{"formula": "CuCoSe2", "sg": "P3m1", "xc": "DFT (PBE)", "remark": "not the ground state", "mass per unit volume [g/cc]": 5.815, "average nearest-neighbor distance ⟨dNN⟩ [Å]": 2.326, "cell length a [Å]": 3.799, "lattice parameter c [Å]": 6.406, "average Co-site bond length (4 nearest neighbors) [Å]": 2.316}
{"formula": "WTi2VSe8", "sg": "Cmm2", "xc": "DFT (r2SCAN)", "mass per unit volume [g/cc]": 5.973, "average nearest-neighbor distance ⟨dNN⟩ [Å]": 2.489, "cell length a [Å]": 8.613, "lattice parameter b [Å]": 8.713, "lattice parameter c [Å]": 7.129, "average Se-site bond length (3 nearest neighbors) [Å]": 2.526}
{"formula": "zinc-blende tantalum nitride", "xc": "DFT (PBEsol)", "mass per unit volume [g/cc]": 12.36, "average nearest-neighbor distance ⟨dNN⟩ [Å]": 2.041, "cell length a [Å]": 4.714, "average Ta-site bond length (4 nearest neighbors) [Å]": 2.041, "expt.": "TaN (phase not stated): density 14.1 g/cm³ (X-ray density)"}
{"formula": "InN", "sg": "F-43m", "xc": "DFT (PBEsol)", "mass per unit volume [g/cc]": 6.929, "average nearest-neighbor distance ⟨dNN⟩ [Å]": 2.156, "cell length a [Å]": 4.980, "shortest In–X distance (X any atom) [Å]": 2.156, "expt.": "density 6.97 g/cm³ (cubic, X-ray), a = 4.98 Å (cubic, 300 K)"}
{"formula": "CuBi", "sg": "P63/mmc", "xc": "DFT (PBE)", "mass per unit volume [g/cc]": 10.31, "average nearest-neighbor distance ⟨dNN⟩ [Å]": 2.730, "cell length a [Å]": 4.417, "lattice parameter c [Å]": 5.197, "average Cu-site bond length (8 nearest neighbors) [Å]": 2.796}
{"formula": "ZrPb", "sg": "Pnma", "xc": "DFT (PBEsol)", "mass per unit volume [g/cc]": 10.45, "average nearest-neighbor distance ⟨dNN⟩ [Å]": 2.928, "cell length a [Å]": 7.485, "lattice parameter b [Å]": 4.447, "lattice parameter c [Å]": 5.698, "average Pb-site bond length (9 nearest neighbors) [Å]": 3.067}
{"formula": "HgTe", "sg": "F-43m", "case": "-0.8% uniaxial strain along [110]", "xc": "DFT (PBE)", "mass per unit volume [g/cc]": 7.412, "average nearest-neighbor distance ⟨dNN⟩ [Å]": 2.878, "minimum first-shell distance around Te [Å]": 2.878, "distance from tellurium to the furthest atom in its first coordination sphere [Å]": 2.881, "⟨ε⊥⟩ [%]": 0.267, "expt.": "unstrained HgTe (F-43m): density 8.079 g/cm³ (single crystal, 290 K)"}
{"formula": "Ho2O2S", "sg": "P-3m1", "xc": "DFT (PBEsol)", "mass per unit volume [g/cc]": 8.248, "average nearest-neighbor distance ⟨dNN⟩ [Å]": 2.362, "cell length a [Å]": 3.750, "lattice parameter c [Å]": 6.513, "average S-site bond length (6 nearest neighbors) [Å]": 2.837, "expt.": "density 8.02 g/cm³ (X-ray), a = 3.782, c = 6.58 Å (La2O3 type)"}
{"formula": "BaCaZr2O6", "sg": "Pmm2", "xc": "DFT (PBEsol)", "mass per unit volume [g/cc]": 5.282, "average nearest-neighbor distance ⟨dNN⟩ [Å]": 2.154, "cell length a [Å]": 4.131, "lattice parameter b [Å]": 8.242, "lattice parameter c [Å]": 4.209, "average Ca-site bond length (12 nearest neighbors) [Å]": 2.893}
{"formula": "wurtzite aluminum antimonide", "xc": "DFT (PBE)", "mass per unit volume [g/cc]": 4.104, "average nearest-neighbor distance ⟨dNN⟩ [Å]": 2.691, "cell length a [Å]": 4.387, "lattice parameter c [Å]": 7.222, "average Sb-site bond length (4 nearest neighbors) [Å]": 2.694, "expt.": "AlSb (F-43m): density 4.3 g/cm³"}
{"formula": "TiO2 (titanium dioxide)", "sg": "P3_121", "xc": "DFT (PBEsol)", "mass per unit volume [g/cc]": 2.244, "average nearest-neighbor distance ⟨dNN⟩ [Å]": 1.808, "cell length a [Å]": 5.712, "lattice parameter c [Å]": 6.273, "average Ti-site bond length (4 nearest neighbors) [Å]": 1.808, "expt.": "TiO2 (tetragonal): density 4.25 g/cm³ (theoretical (fully dense))"}
{"formula": "CsLiSO", "sg": "P3m1", "xc": "DFT (PBE)", "mass per unit volume [g/cc]": 2.981, "average nearest-neighbor distance ⟨dNN⟩ [Å]": 2.164, "cell length a [Å]": 4.843, "lattice parameter c [Å]": 10.31, "mean radius of the first coordination shell around the cesium site [Å]": 3.256}
{"formula": "GaFe3O6", "sg": "R3", "xc": "DFT (PBEsol)", "mass per unit volume [g/cc]": 5.693, "average nearest-neighbor distance ⟨dNN⟩ [Å]": 1.913, "cell length a [Å]": 4.974, "lattice parameter c [Å]": 13.61, "average Ga-site bond length (6 nearest neighbors) [Å]": 2.001}
{"formula": "TiNbN2", "sg": "Imma", "xc": "DFT (r2SCAN)", "mass per unit volume [g/cc]": 6.901, "average nearest-neighbor distance ⟨dNN⟩ [Å]": 2.142, "cell length a [Å]": 6.109, "lattice parameter b [Å]": 8.665, "lattice parameter c [Å]": 6.138, "average Ti-site bond length (6 nearest neighbors) [Å]": 2.143}
{"formula": "PtGe", "sg": "P63mc", "xc": "DFT (PBEsol)", "mass per unit volume [g/cc]": 13.22, "average nearest-neighbor distance ⟨dNN⟩ [Å]": 2.456, "cell length a [Å]": 3.019, "lattice parameter c [Å]": 8.516, "shortest Pt–X distance (X any atom) [Å]": 2.456}
{"formula": "Na2AlBC2", "sg": "P-6m2", "xc": "DFT (PBEsol)", "mass per unit volume [g/cc]": 2.391, "lattice parameter c [Å]": 8.662}
{"formula": "Zn2Hg2SeTe3", "sg": "Cm", "xc": "DFT (PBE)", "mass per unit volume [g/cc]": 6.531, "average nearest-neighbor distance ⟨dNN⟩ [Å]": 2.675, "cell length a [Å]": 16.63, "lattice parameter b [Å]": 4.454, "lattice parameter c [Å]": 7.693, "conventional unit-cell parameter β [°]": 117.5}
{"formula": "InBNAs", "sg": "R3m", "xc": "DFT (PBEsol)", "mass per unit volume [g/cc]": 6.013, "average nearest-neighbor distance ⟨dNN⟩ [Å]": 1.834, "cell length a [Å]": 3.455, "lattice parameter c [Å]": 17.20, "average In-site bond length (3 nearest neighbors) [Å]": 2.167}
{"formula": "GaScN2", "sg": "P3m1", "xc": "DFT (PBEsol)", "mass per unit volume [g/cc]": 5.763, "average nearest-neighbor distance ⟨dNN⟩ [Å]": 2.163, "cell length a [Å]": 3.096, "lattice parameter c [Å]": 14.86, "average Ga-site bond length (6 nearest neighbors) [Å]": 2.148}
{"formula": "2H-niobium ditelluride", "xc": "r2SCAN+D3(BJ)", "mass per unit volume [g/cc]": 7.085, "average nearest-neighbor distance ⟨dNN⟩ [Å]": 2.797, "cell length a [Å]": 3.681, "lattice parameter c [Å]": 13.91, "average Te-site bond length (3 nearest neighbors) [Å]": 2.797, "expt.": "NbTe2 (hexagonal): density 7.6 g/cm³ (298 K)"}
{"formula": "VNbCSi", "sg": "R3m", "xc": "DFT (PBE)", "mass per unit volume [g/cc]": 5.872, "average nearest-neighbor distance ⟨dNN⟩ [Å]": 2.227, "cell length a [Å]": 3.043, "lattice parameter c [Å]": 19.46, "average V-site bond length (3 nearest neighbors) [Å]": 2.033}
{"formula": "PbSiGe2", "sg": "P-4m2", "xc": "DFT (PBEsol)", "mass per unit volume [g/cc]": 6.117, "average nearest-neighbor distance ⟨dNN⟩ [Å]": 2.507, "cell length a [Å]": 4.146, "lattice parameter c [Å]": 6.011, "average Pb-site bond length (4 nearest neighbors) [Å]": 2.681}
{"formula": "NbFeCoSi", "sg": "F-43m", "case": "ε_[110] = +1.5%, uniaxial", "xc": "DFT (PBEsol)", "mass per unit volume [g/cc]": 7.984, "average nearest-neighbor distance ⟨dNN⟩ [Å]": 2.498, "minimum first-shell distance around Fe [Å]": 2.499, "distance from iron to the furthest atom in its first coordination sphere [Å]": 2.533, "⟨ε⊥⟩ [%]": -0.498}
{"formula": "TiSn2S6", "sg": "P-3m1", "xc": "PBE+D3(BJ)", "mass per unit volume [g/cc]": 4.181, "average nearest-neighbor distance ⟨dNN⟩ [Å]": 2.525, "cell length a [Å]": 3.577, "lattice parameter c [Å]": 17.12, "average S-site bond length (3 nearest neighbors) [Å]": 2.525}